Computed values

Compound	Symmetry	Functional	m*<sub>DOS</sub>,h [m0]	VB effective density of states at 300 K [per cm³]	Energy offset between the first and second valence bands [eV]
talc-1A (Mg<sub>3</sub>Si<sub>4</sub>O<sub>12</sub>H<sub>2</sub>)	-	r2SCAN+rVV10	10	8e+20	0.00
SrSb<sub>2</sub>F<sub>12</sub>	C2, monoclinic	r2SCAN+rVV10	15	1.5e+21	0.00